According to DFT-PBEsol, Cs2CaI3Cl (space group Immm) has a mean atomic volume of 44.4 Å³ per atom.
According to DFT-PBEsol, La₃CSn (space group Pm3̄m, no. 221) has a mean atomic volume of 27.3 Å³ per atom.